DFT results

- amorphous SiO2 film surface with an areal OH density of 4.1/nm², reaction [C3H8Si]H* + RuO4 → [C3H8Si]ORuO2(OH)* at a full inhibitor layer of (dimethylamino)trimethylsilane (bound by SiMe3(NMe2) + H* → SiC3H9* + C2H7N; 2.8 per nm²), less one molecule per cell,, 1.45 nm² supercell: optB88-vdW//r2SCAN+rVV10 (remark: not checked against measurements; one patch of a glass that a learned potential made; the slab has a lower form) TS energy relative to separated reactants 0.84 eV, surface reaction barrier starting from the adsorbed state 1.41 eV, ΔE_rxn (separated reactants → adsorbed products) -0.56 eV